With PBEsol, we obtain for Si: silicon with 1 Al and 1 F added, in charge state +1, structure 0a6ecc an E − E_initial of -0.31 eV.